| Formula | Symmetry | Theory | Result |
|---|---|---|---|
| Cd$_2$HgS$_2$Se | #119 | PET-OMAD-S (machine-learned potential) | G$_H$ 13.65 GPa; E$_{Hill}$ 37.86 GPa; C11 81.32 GPa; C12 35.35 GPa; C13 50.50 GPa; C33 64.35 GPa |
| Rh$_3$YP | #107 | PET-OMAD-S (machine-learned potential) | G$_H$ 60.03 GPa; E$_{Hill}$ 161.7 GPa; C11 228.6 GPa; C12 133.3 GPa; C13 149.7 GPa; C33 265.1 GPa |
| Ga$_3$InSe$_4$I$_4$ | #1 | PET-OMat-S+D3(BJ) (machine-learned potential) | G$_H$ 8.39 GPa; E$_{Hill}$ 21.33 GPa; maximum zone-centre vibrational frequency of the computational cell 263.5 cm^-1; formation energy referenced to the C2/m phases of GaSeI and InSeI 3.754 meV per atom; Hill-averaged Poisson ratio 0.271 |
| Pb4SSe2Te | P2/m | PET-OMat-S (machine-learned potential) | G$_H$ 21.81 GPa; E$_{Hill}$ 56.24 GPa; Hill-averaged Poisson ratio 0.289; isotropic aggregate V$_P$ 3.078 km s⁻¹; polycrystalline transverse sound velocity 1.676 km s⁻¹; Debye characteristic temperature from elastic data 177.9 K |
| BiGaSr$_2$O$_6$ | #12 | MACE-MPA-0 (machine-learned potential) | G$_H$ 42.85 GPa; E$_{Hill}$ 115.4 GPa; Hill-averaged Poisson ratio 0.346; isotropic aggregate V$_P$ 5.217 km s⁻¹; polycrystalline transverse sound velocity 2.531 km s⁻¹; Debye characteristic temperature from elastic data 354.3 K |
| ScBa$_2$O$_3$F | #129 | SevenNet-l3i5+D3(BJ) (machine-learned potential) | G$_H$ 41.45 GPa; E$_{Hill}$ 106.5 GPa; C11 148.4 GPa; C12 58.69 GPa; C13 53.14 GPa; C33 122.2 GPa |
| Mn6ZnGaSn4 | P6/mmm | MACE-MPA-0 (machine-learned potential) | G$_H$ 43.85 GPa; E$_{Hill}$ 108.4 GPa; C11 113.4 GPa; C12 47.46 GPa; C13 32.20 GPa; C33 168.4 GPa |
| RhClIBr | #5 | MACE-MPA-0+D3(BJ) (machine-learned potential) | G$_H$ 14.72 GPa; E$_{Hill}$ 36.92 GPa; maximum zone-centre vibrational frequency of the computational cell 262.2 cm^-1; formation energy referenced to the C2/m phases of RhClI$_2$ and RhClBr$_2$ 9.262 meV per atom; Hill-averaged Poisson ratio 0.254 |